Simulation summary

Within DD-r2SCANH with spin-orbit coupling, CsScSn2O6 [P-31m] is found to have a computed band gap of 6.65 eV.